Simulation summary

| Compound | Symmetry | Functional | E_form [eV atom⁻¹] |
|---|---|---|---|
| glaucochroite (CaMnO₄Si) | - | r2SCAN | -2.89 |
| intermetallic Ta₄Re₃Cu | Im-3m, #229 | PBE | -0.26 |
| intermetallic LiRhTl₂ | Fm-3m, #225 | PBEsol | -0.15 |
| intermetallic La₂Ir₉Be₄Pb₂ | P6/mmm, #191 | r2SCAN | -0.35 |